formula & space group & functional & largest atomic magnetic moment [μB] & saturation magnetization [T] & energy change from FM to the most stable non-FM ordering [meV per magnetic atom] \\
\hline
MnIn17Ga18As35Te & Pm & r²SCAN+rVV10 & 4.12 & 0.00 & -5 \\